With B3LYP-D4/C-PCM with 12 explicit outer waters, we obtain for [Ce(C10H12N2O8)(OH)]²⁻ in aqueous solution (roughly pentagonal bipyramidal, doublet, ligand bound by 2 amine N and 4 carboxyl O; ligand, in any protonation state: ethylenediaminetetraacetate) a mean length of the Ce–O bonds to the ligand's carboxyl donors of 2.482 Å, a ⟨r(Ce–N_amine)⟩ of 2.775 Å, a Ce–O(H) bond length (avg.) of 2.363 Å, a number of hydrogen bonds accepted from the solute by outer-shell water molecules of 0.00 and a number of H-bonds accepted by the solute from the outer waters of 14.